First-principles data

Formula & Symmetry & Functional & Result \\
\hline
Pd4Te3Br4 & P-1 & r²SCAN+rVV10 shifted to the HSE06 gap & static refractive index n(0) 3.20; high-frequency dielectric constant 10.3; n at 589 nm 3.78; long-wavelength birefringence 0.304; birefringence at 589 nm 0.279; direct optical absorption onset E_onset at 1 μm⁻¹ 1.54 eV \\
TlV3O6(SeO3)2 & P6_3 & r²SCAN+rVV10 & NN V–O separation 1.65 angstrom; NN Se–O separation 1.71 angstrom; NN Tl–O separation 2.87 angstrom \\